We ran r2SCAN+rVV10 on Nb₂AsP (space group P1) (remark: doubtful: it includes the strain energy of another functional's geometry) and found that its relative energy vs. Cc ordering is 2.071 meV atom⁻¹.
We ran PBEsol on SnSi₂Ge₃ (space group Cm) (Imm2 configuration) and found that its relative energy vs. Cc ordering is 3.193 meV atom⁻¹.